Simulation summary

YCo6Ge6 in P6/mmm by PET-OMat-S (machine-learned potential) → elastic constant C44 65.85 GPa, Poisson's ratio (Hill average) 0.270, longitudinal speed of sound in a polycrystal 5.734 km/s, transverse speed of sound in a polycrystal 3.217 km/s, elastic Debye temperature 446.6 K
SnHfSr<sub>3</sub>O<sub>7</sub> in I4mm by SevenNet-l3i5 (machine-learned potential) → elastic constant C44 63.75 GPa
titanium nitride in Fm-3m, on the lattice of ScN by DFT (r2SCAN) → elastic constant C44 143.8 GPa, Poisson's ratio (Hill average) 0.154, longitudinal speed of sound in a polycrystal 7.735 km/s, transverse speed of sound in a polycrystal 4.946 km/s, elastic Debye temperature 717.8 K; vs expt.: unstrained TiN (Fm-3m): Poisson's ratio 0.222 (ceramic, hot isostatically pressed at 180 MPa, about 99.3% dense, vibrating discs), longitudinal speed of sound 9.4 km/s (Brillouin scattering), transverse speed of sound 5.72 km/s (Brillouin scattering), Debye temperature 650 K; unstrained TiN (cubic, Fm-3m): C44 163 GPa
Ge<sub>3</sub>Si<sub>3</sub>N<sub>8</sub> in R-3m by PET-OMAD-S (machine-learned potential) → elastic constant C44 187.7 GPa, Poisson's ratio (Hill average) 0.193, Vickers hardness (empirical estimate) 31.30 GPa, longitudinal speed of sound in a polycrystal 10.03 km/s, transverse speed of sound in a polycrystal 6.186 km/s, elastic Debye temperature 974.3 K